- Sr2ZnP2 (Ibam), interstitial H: hybrid DFT (HSE06) (1+/1−) level relative to the valence band maximum 0.92 eV, (1+/1−) level's depth below the conduction band minimum 0.48 eV
- Cu3Si (I4/mmm, tetragonal), (101) surface plane, terminated by a half-occupied layer of Cu, with Si, Cu and Cu beneath: DFT (r2SCAN) tensile surface stress τ averaged over in-plane directions 1.1 N/m
- HfO2 (Pca21), Hf vacancy: r2SCAN with HSE06 band edges emission linewidth at 300 K for electron capture by the -3 charge state 0.78 eV
- Ta3TiO6 (R-3, rhombohedral), (11-20) surface plane, O-terminated, with O (out of TaO2), TaO (out of TaO2) and TaO beneath: r2SCAN+U outward relaxation of surface O atoms relative to the slab center -0.14 Å
- La6Co13Sn (I4/mcm), (001) surface, ending in half a plane of Sn over 2 La: DFT (r2SCAN) local magnetic moment of the topmost Co atoms 1.87 Bohr magnetons
- half-Heusler BiPdY, point defect V(Bi), at the defect's most favorable μ limit: r2SCAN with HSE06 band edges defect formation energy at the valence band maximum (q = +2) 3.55 eV, defect formation energy at the valence band maximum (q = +1) 2.88 eV, defect formation energy at the valence band maximum (q = 0) 2.96 eV
- AlLaGe (I4_1md, tetragonal), Al and Ge on each other's sites, charge: 0: DFT (r2SCAN) formation energy of a pair of neighbouring anti-site defects 0.66 eV
- TeO1.875S0.125 (P41212), random alloy: hybrid DFT (HSE06) calculated band-gap energy (incl. SOC) 3.37 eV
- half-Heusler PdScSb, (100) surface plane, ScSb-terminated, with Pd beneath, from the bulk band edges: hybrid DFT (HSE06) CBM depth below vacuum 3.28 eV
- cubic K2SiF6 (Fm-3m, cubic), (331) surface plane, terminated by 2 F, with KF beneath, from the bulk band edges: DFT (r2SCAN) CBM depth below vacuum 0.35 eV
- Fe4Mn8Y (Cm, monoclinic), (001) surface plane, Y-terminated, with 2 Fe beneath: DFT (r2SCAN) E_vac − E_F 3.44 eV
- Pd2CaSi2 (I4/mmm, tetragonal): DFT (r2SCAN) closest Si–Si contact distance 2.39 Å, Pd–Si nearest-neighbor distance 2.45 Å, Ca–Si nearest-neighbor distance 3.19 Å
- CoTi2O2(PO4)2 (P21/c), neutral P vacancy, P-rich: r2SCAN+U E_f 12.88 eV
- spinel Mg2GeO4, point defect Mg(i), at the defect's most favorable μ limit: r2SCAN with HSE06 band edges (remark: further charges may be stable) defect formation energy at the valence band maximum (q = +2) -1.39 eV, defect formation energy at the valence band maximum (q = +1) 2.72 eV, defect formation energy at the valence band maximum (q = 0) 6.43 eV
- 6H-ZnS, point defect Cl(S), 2a site at x = 0, y = 0, z = 0.13, growth conditions giving the lowest defect formation energy: r2SCAN with HSE06 band edges (remark: further charges may be stable) defect formation enthalpy with the Fermi energy at midgap 0.26 eV
- Be2Na4K2O5 (P4_2/mnm, tetragonal), point defect V(Be), at the defect's most favorable μ limit: r2SCAN with HSE06 band edges defect formation energy at the valence band maximum (q = +2) 0.61 eV, defect formation energy at the valence band maximum (q = +1) 1.18 eV, defect formation energy at the valence band maximum (q = -1) 3.46 eV, defect formation energy at the valence band maximum (q = -2) 6.47 eV